Simulation summary

Formula & Space group & Case & Theory & Result \\
\hline
Ta$_{2}$Ru$_{3}$Al$_{3}$ & #47 & using the Ta$_{2}$Ru$_{3}$Co$_{3}$ cell parameters & DFT (PBE) & ⟨d$_{NN}$⟩ 2.627 Å; average of the 12 shortest interatomic distances from the Al site 2.664 Å \\
Ga$_{2}$PSb & #156 & - & DFT (r2SCAN) & DOS within ~0.2 eV of E$_{F}$ 0.022 states/eV per atom \\
CoPd3 & P4/mmm & on the lattice of CoNi3 & DFT (PBEsol) & ⟨d$_{NN}$⟩ 2.382 Å; average of the 10 shortest interatomic distances from the Pd site 2.437 Å \\
Ga8Te2Se3S3 & P3m1 & - & DFT (LDA) & E$_{f}$ -0.5 eV/atom \\